{"formula": "Ga2CuAgO4", "sg": "P-6m2", "xc": "DFT-LDA", "volume per atom [Å³ per atom]": 11.1}
{"formula": "Ga4Sc2Ca4O13", "sg": "I-42m", "xc": "TM", "remark": "doubtful: the cell isn't fully relaxed", "volume per atom [Å³ per atom]": 16.7}
{"formula": "Si4C3Ge", "sg": "Pmm2", "case": "+2% biaxial strain in the (001) plane", "xc": "MS-B86bl", "volume per atom [Å³ per atom]": 12.7}
{"formula": "InPb2O3F", "sg": "P4/nmm", "xc": "HISS", "volume per atom [Å³ per atom]": 15.9}
{"formula": "AlGa3NSb3", "sg": "Pmm2", "xc": "rev-vdW-DF2", "volume per atom [Å³ per atom]": 24.7}
{"formula": "GaRhEu", "sg": "P4/nmm", "xc": "MACE-MPA-0 (machine-learned potential)", "volume per atom [Å³ per atom]": 22.2}
{"formula": "ordered Ba0.5Sr0.5Mg2InGa", "sg": "Amm2", "xc": "DFT-LDA", "volume per atom [Å³ per atom]": 25.2}
{"formula": "W3S8O", "sg": "Cmmm", "xc": "PET-MAD-S 1.6 (machine-learned potential)", "volume per atom [Å³ per atom]": 25.8}